{"formula": "CsRbBa₂Hf₂Ta₂O₁₂", "sg": "Pmma, orthorhombic", "xc": "r2SCAN meta-GGA", "shear elastic modulus [GPa]": 52, "Young's modulus [GPa]": 132}